Calculated properties

r2SCAN+rVV10 gives the AlCl₃ adsorption complex on O-terminated TiN(111), with the O overlayer continuing the N sublattice at 1 ML and one third of its atoms bonded to H (intact molecule, surface coverage 1.08 nm^-2) (remark: an idealized termination) a deformation energy of the surface of 0.57 eV, a deformation energy of the adsorbate of 1.12 eV, an interaction energy of the deformed adsorbate and surface of -4.23 eV, a nonlocal dispersion term of the adsorption energy of -0.41 eV, a zero-point energy change on adsorption of 0.04 eV and a highest harmonic wavenumber of the adsorbate of 673 cm-1.
r2SCAN+rVV10 gives tBuOH adsorbed on Ir(111), with a quarter layer of O in fcc hollows (2×2) (intact molecule, surface coverage 0.98 nm^-2) a deformation energy of the surface of 0.09 eV, a deformation energy of the adsorbate of 0.08 eV, an interaction energy of the deformed adsorbate and surface of -1.37 eV and a nonlocal dispersion term of the adsorption energy of -0.49 eV.